DFT results

DFT (PBEsol) gives NbPt3 (space group Pmmn) a density of states within about 0.4 eV of the Fermi energy of 0.596 states/eV per atom.
hybrid DFT (HSE06) predicts that Ta_{Sc} in ScAg2Sb (space group P4/mmm) (1 of 8 replaced) has a density of states within about 0.4 eV of the Fermi energy of 0.261 states/eV per atom.
DFT (PBEsol) gives FeCo4Pd3B8 (space group P1) a density of states within about 0.4 eV of the Fermi energy of 0.386 states/eV per atom and a ΔH_mix relative to CoPdB2 (P21/c) and FeCoB2 (P21/c) of -8.022 meV per atom.
rev-vdW-DF2 gives neutral V_{Pt} (site 1 of 5) in ordered PtSe1.6Te0.4 (space group P3m1) (simulation box of 45 atoms) a density of states within about 0.4 eV of the Fermi energy of 0.336 states/eV per atom.
DFT (r2SCAN) gives Pt_{Cu} in Ba2IrCu (space group R3m) (1 of 7 replaced) a density of states within about 0.4 eV of the Fermi energy of 0.633 states/eV per atom.
DFT (PBEsol) gives neutral V_{Cr} in NbCr (space group Pm-3m) (simulation box of 32 atoms) a density of states within about 0.4 eV of the Fermi energy of 1.040 states/eV per atom.
HSEsol predicts that Cd_{Co} in fcc cobalt metal (1 of 27 replaced) has a density of states within about 0.4 eV of the Fermi energy of 0.310 states/eV per atom, a spin polarisation near the Fermi level of -51.28 %, a M_tot per cell of 48.97 μ_B and a maximum atom-resolved spin moment of 2.045 μ_B.
hybrid DFT (HSE06) predicts that Zr substituting for Ca in Ca2AuZn4Si3 (space group P-4m2) (1 in 8) has a density of states within about 0.4 eV of the Fermi energy of 0.217 states/eV per atom.
DFT (r2SCAN) gives Mo substituting for Zn in Ti2ZnN (space group P63/mmc) (1 in 8) a density of states within about 0.4 eV of the Fermi energy of 0.590 states/eV per atom.
HSE12 predicts that Al_{Ga} in Ca4GaP (space group P4/mmm) (25% Al doping) has a density of states within about 0.4 eV of the Fermi energy of 0.235 states/eV per atom.
BEEF-vdW predicts that neutral V_{Sn} in CaIrSn (space group P31m) (simulation box of 27 atoms) has a density of states within about 0.4 eV of the Fermi energy of 0.473 states/eV per atom.
HISS gives Zn3Al (space group I4/mmm) a density of states within about 0.4 eV of the Fermi energy of 0.277 states/eV per atom.
hybrid DFT (HSE06) predicts that Mg_{Zn} (next to 2 Cu and 10 Zn) in CuZn8 (space group I4/mmm) (1 of 24 replaced) has a density of states within about 0.4 eV of the Fermi energy of 0.277 states/eV per atom.
DFT (LDA) gives B2 PdAl (space group Pm-3m) a density of states within about 0.4 eV of the Fermi energy of 0.339 states/eV per atom.
DFT (r2SCAN) gives AgAu2Sn (space group Cmc21) a density of states within about 0.4 eV of the Fermi energy of 0.350 states/eV per atom.
r2SCAN+SOC predicts that Ti5VC2N4 (space group Cm) has a density of states within about 0.4 eV of the Fermi energy of 0.375 states/eV per atom.
DFT (r2SCAN) predicts that Cr substituting for Ga in L12 Fe3Ga (space group Pm-3m) (1 in 8) (remark: doubtful) has a density of states within about 0.4 eV of the Fermi energy of 0.534 states/eV per atom, a spin polarisation near the Fermi level of -49.61 %, a M_tot per cell of 54.78 μ_B and a maximum atom-resolved spin moment of 3.389 μ_B.
optB88-vdW predicts that neutral La_{i} in La2PdSi3 (space group P6/mmm) (simulation box of 24 atoms) has a density of states within about 0.4 eV of the Fermi energy of 0.428 states/eV per atom.
hybrid DFT (HSE06) gives Ti_{Sc} (next to 4 Ag and 6 Ga) in Sc2AgGa2 (space group C2/m) (1 of 12 replaced) a density of states within about 0.4 eV of the Fermi energy of 0.462 states/eV per atom.
r2SCAN+SOC predicts that a neutral C-on-N antisite (site 3 of 3) in Hf4ZrC2N3 (space group I4mm) (50-atom cell) has a density of states within about 0.4 eV of the Fermi energy of 0.234 states/eV per atom.
MVS gives neutral V_{Hf} (site 2 of 2) in ordered Hf0.6Ti0.4C (space group Immm) (simulation box of 30 atoms) a density of states within about 0.4 eV of the Fermi energy of 0.258 states/eV per atom.
vdW-DF2 predicts that Zr3Pd5 (space group P4/mmm) has a density of states within about 0.4 eV of the Fermi energy of 0.638 states/eV per atom.
hybrid DFT (HSE06) predicts that Mo_{Nb} in Nb4FeP (space group P4/mcc) (1 of 16 replaced) has a density of states within about 0.4 eV of the Fermi energy of 0.601 states/eV per atom.
hybrid DFT (HSE06) predicts that Ru_{Co} in cubic Laves phase NbCo2 (1 of 16 replaced) has a density of states within about 0.4 eV of the Fermi energy of 0.880 states/eV per atom.
r2SCAN+SOC gives Ge substituting for Si in Hf3C2Si (space group P63/mmc) (25% Ge) a density of states within about 0.4 eV of the Fermi energy of 0.251 states/eV per atom.
DFT (PBEsol) gives a neutral Sc vacancy (11-fold site) in Sc6Sn2Ge (space group P31m) (27-atom cell) a density of states within about 0.4 eV of the Fermi energy of 1.313 states/eV per atom.
DFT (PBEsol) gives Ag2IrCu21 (space group P2/m) a density of states within about 0.4 eV of the Fermi energy of 0.342 states/eV per atom and a ΔH_mix relative to AgCu7 (Pmmm) and IrCu7 (Pmmm) of 5.837 meV per atom.
DFT (PBEsol) gives Ba3GaO5 (space group I4/mcm) a density of states within about 0.4 eV of the Fermi energy of 1.020 states/eV per atom.
rev-vdW-DF2 predicts that neutral Ag_{Ga} in Ba4Ag2Ga (space group R-3m) (simulation box of 28 atoms) has a density of states within about 0.4 eV of the Fermi energy of 0.852 states/eV per atom.
DFT (PBEsol) predicts that a neutral Fe vacancy in Ca2FeIrO6 (space group C2/m) (40-atom cell) (remark: not the ground state; doubtful) has a density of states within about 0.4 eV of the Fermi energy of 0.578 states/eV per atom, a spin polarisation near the Fermi level of -19.20 %, a M_tot per cell of 6.859 μ_B and a maximum atom-resolved spin moment of 2.073 μ_B.
HSEsol predicts that neutral Al_{i} in titanium monoaluminide (space group P3m1) (simulation box of 40 atoms) has a density of states within about 0.4 eV of the Fermi energy of 0.592 states/eV per atom.
DFT (r2SCAN) predicts that La substituting for Ti (15-fold site) in Ti5Sn3 (space group P63/mcm) (1 in 20) has a density of states within about 0.4 eV of the Fermi energy of 0.844 states/eV per atom.